## thermal atomic layer deposition of ruthenium on Ru(10-15) from (ethylbenzene)(1,3-cyclohexadiene)ruthenium and then NH3, doses: 10 Pa for 2 s then 100 Pa for 10 s, with 5 s purges, PhEt: ethylbenzene, chd: 1,3-cyclohexadiene
a mean-field microkinetic model on r²SCAN+rVV10//rev-vdW-DF2 (worse than guessing on published processes) results
remark: this model missed its lab check; every site acts as a step edge in the model; the precursor already loosens a ligand as it lands; the model has no sink for the precursor's carbon, so any that stays limits growth; no growth of Ru, with solid C favoured; that may be false, as this functional puts deposition too far uphill
net Ru growth per cycle (100 °C): 0.13 atoms/nm²